{"compound": "the (103)[010] symmetric tilt grain boundary in β-Sn", "method": "r²SCAN", "remark": "not checked against measurements; r2SCAN puts another bulk phase lower; may depend on the cell's size", "W_sep (to plain, relaxed crystal faces) [J m⁻²]": 0.69}
{"compound": "WC(20-23) twin GB (WC prototype)", "method": "r²SCAN", "remark": "not checked against measurements", "W_sep (to plain, relaxed crystal faces) [J m⁻²]": 5.54, "perfect-crystal cleavage energy for the planes of the boundary [J m⁻²]": 8.89}
{"compound": "Σ43 (335)[1-10] symmetric tilt grain boundary in fcc Au", "method": "r²SCAN", "remark": "not checked against measurements; a lower structure may exist", "W_sep (to plain, relaxed crystal faces) [J m⁻²]": 1.64}
{"compound": "the (-211) twin boundary in monoclinic ZrO2", "method": "r²SCAN", "remark": "not checked against measurements; a lower structure may exist", "W_sep (to plain, relaxed crystal faces) [J m⁻²]": 1.53}